{"formula": "copper rhodium selenide Cu₂RhSe₄", "sg": "P2/m", "xc": "r²SCAN", "volume [Å³ per atom]": 19}
{"formula": "barium gallium tantalum oxide Ba₂GaTaO₆", "sg": "Fm3̄m", "xc": "r²SCAN", "gap slope with pressure [meV/GPa]": 13.2, "computed gap slope with log volume [eV]": -2.28, "computed least direct gap slope with log volume [eV]": -2.28, "hydrostatic bulk modulus [GPa]": 172}
{"formula": "CrCuCsTe₂Se", "sg": "P2₁/m", "xc": "r2SCAN+rVV10", "field gradient Vzz (Se) [×10²¹ V/m²]": -5.33, "field gradient's asymmetry (Se)": 0.05}
{"formula": "PtIr₂Mg₃Y₂La", "sg": "Amm2", "xc": "r²SCAN", "permittivity at 633 nm (ε1)": -3.1, "permittivity at 633 nm (ε2)": 20}
{"formula": "uranium ruthenium silicide U₂Ru₃Si₅", "sg": "C2/c", "xc": "r²SCAN", "states at Fermi level with spin-orbit coupling [per eV per atom]": 0.60}
{"formula": "La-Co-Al compound LaCo₂Al₉", "sg": "P6/mmm", "xc": "r²SCAN", "remark": "metallic, and in good metals electrons carry most of the heat", "bulk over shear modulus": 1.68, "longitudinal sound speed [km/s]": 6.66, "transverse sound speed [km/s]": 3.84, "mean sound speed [km/s]": 4.26, "Debye temperature [K]": 493, "minimum lattice thermal conductivity [W/(m K)]": 1.2}
{"formula": "Na₂NHSO₃", "sg": "Pccn", "xc": "HSE06", "computed least direct gap [eV]": 5.57, "computed band gap with spin-orbit coupling [eV]": 5.57}
{"formula": "lutetium magnesium chromium sulfide LuMg₂Cr₃S₈", "sg": "R3̄m", "xc": "r²SCAN", "electrons per atom (filled shells, Lu 5d)": 1.9, "electrons per atom (filled shells, Lu 4f)": 14, "band centre from the valence band top (filled shells, Lu 4f) [eV]": -3.51, "electrons per atom (filled shells, Cr 3d)": 4.6, "band centre from the valence band top (filled shells, Cr 3d) [eV]": -1.89, "electrons per atom (filled shells, S 3p)": 4.9}
{"formula": "La2Co2SnC", "sg": "Immm", "xc": "r²SCAN", "volume [Å³ per atom]": 20}
{"formula": "Zr-Ni-Rh-Ir compound ZrNiRhIr", "sg": "Pmmm", "xc": "r²SCAN", "nearest neighbours (Ni–Ir) [Å]": 2.72, "nearest neighbours (Zr–Rh) [Å]": 2.72}
{"formula": "MnTiVS4", "sg": "Cm", "xc": "r²SCAN", "elastic constant (C11) [GPa]": 119, "elastic constant (C12) [GPa]": 43.1, "elastic constant (C13) [GPa]": 46.2, "elastic constant (C22) [GPa]": 143, "elastic constant (C23) [GPa]": 41.6, "elastic constant (C33) [GPa]": 141}
{"formula": "Sr-Ir-Zn compound Sr₂IrZn", "sg": "R3m", "xc": "r2SCAN+rVV10", "elastic constant (C11) [GPa]": 78.8, "elastic constant (C12) [GPa]": 39.6, "elastic constant (C13) [GPa]": 10.1, "elastic constant (C33) [GPa]": 27.7, "elastic constant (C44) [GPa]": 4.7, "elastic constant (C14) [GPa]": 1.7}
{"formula": "Hg₄BiSe₂Cl₅", "sg": "P2₁/c", "xc": "r2SCAN+rVV10 shifted to the HSE06 gap", "refractive index at 589 nm (along b)": 2.39, "refractive index at 589 nm (at 6° from c)": 2.51, "refractive index at 589 nm (nearly perpendicular to the bc plane)": 2.66}
{"formula": "AgC₃O₄N", "sg": "Pbca", "xc": "r²SCAN", "formation energy [eV per atom]": -0.3}
{"formula": "Fe2Rh5Cu", "sg": "I4/mmm", "xc": "r²SCAN", "unscreened plasma energy of free electrons [eV]": 5.45, "least unscreened plasma energy over polarisations [eV]": 5.10, "lowest plasmon [eV]": 22.66, "plasmonic quality −ε1/ε2 at 633 nm": 0.46, "sunlight absorbed by an opaque piece [%]": 27, "daylight through a 10 nm film [%]": 12}
{"formula": "rubidium cadmium zinc fluoride Rb₃Cd₂ZnF₉", "sg": "P3̄m1", "xc": "r²SCAN", "mean Bader charge (Rb) [e]": 0.91, "mean Bader charge (Cd) [e]": 1.49, "mean Bader charge (Zn) [e]": 1.52, "mean Bader charge (F) [e]": -0.80}
{"formula": "GaTeF", "sg": "Pm", "xc": "r2SCAN+rVV10", "elastic constant (C46) [GPa]": -1.6}
{"formula": "NaIn2TiBr6", "sg": "P-1", "xc": "r2SCAN+U+rVV10", "electron mass (at 13° from c) [m_e]": 2.8, "electron mass (at 20° from [101]) [m_e]": 4.9}
{"formula": "sodium thallium neptunium bromide NaTl₂NpBr₈", "sg": "P2/m", "xc": "r2SCAN+rVV10", "states at Fermi level with spin-orbit coupling [per eV per atom]": 0.46}
{"formula": "hafnium nickel nitride Hf₄NiN₂", "sg": "Cmcm", "xc": "r²SCAN", "mean interband ε2 from 800 to 2500 nm": 29}
{"formula": "Y-Pd-Au compound YPdAu", "sg": "I4mm", "xc": "r²SCAN", "volume [Å³ per atom]": 20}
{"formula": "SnInIBr₄", "sg": "C2/m", "xc": "r2SCAN+rVV10", "field gradient Vzz (I) [×10²¹ V/m²]": -35.0, "field gradient's asymmetry (I)": 0.34, "quadrupole coupling size (I) [MHz]": 582, "highest NQR line (I) [MHz]": 171}
{"formula": "Cu₃AsSe₄", "sg": "P4̄3m", "xc": "r²SCAN", "states at the Fermi level per eV per atom of its element (Cu 3d)": 0.27, "states at the Fermi level per eV per atom of its element (As 4s)": 0.11, "states at the Fermi level per eV per atom of its element (As 4p)": 0.093, "states at the Fermi level per eV per atom of its element (Se 4p)": 0.35}
{"formula": "Sr-Pt-Au compound Sr₈PtAu₂", "sg": "C2/m", "xc": "r²SCAN", "plasma frequency [eV]": 2.04, "rms Fermi velocity [×10⁵ m/s]": 3.17, "resistivity times mean free path [×10⁻¹⁶ Ω m²]": 40.3, "lowest plasma frequency [eV]": 1.79, "highest plasma frequency [eV]": 2.36, "resistivity times mean free path along best axis [×10⁻¹⁶ Ω m²]": 31.2}